Calculated properties

Crystal, Symmetry, Method, Single-crystal elastic constant C33 [GPa], Single-crystal elastic constant C44 [GPa], ν (Hill average), "Speed of sound (longitudinal, polycrystalline) [km/s]", S-wave velocity of the polycrystalline material [km/s], ΘD (elastic) [K]
tetragonal Ti3RhPt2, P4/mmm, DFT (PBEsol), 345.9, 87.97, 0.341, 5.160, 2.532, 344.8
tetragonal ZrTi2In5, I4/mmm, DFT (PBEsol), 158.7, 65.78, 0.254, 4.690, 2.695, 328.1
tetragonal Y2SiS, I4_1/amd, hybrid DFT (HSE06), 176.3, 40.29, 0.213, 5.953, 3.595, 415.4
hexagonal HfAgZn, P-62m, DFT (PBEsol), 143.2, 50.52, 0.325, 4.061, 2.070, 268.3